First-principles data

Cs2Rb5O2Br3 (I4/mmm, #139) by r2SCAN+rVV10 => electron density-of-states effective mass 0.39 m0, effective conduction band density of states (300 K) 6e+18 cm⁻³, energy offset of the second conduction band from the first 0.66 eV, mh 1.6 m0, effective hole mass for density of states calculations 5.0 m0, effective density of states for holes at T = 300 K 2.8e+20 cm⁻³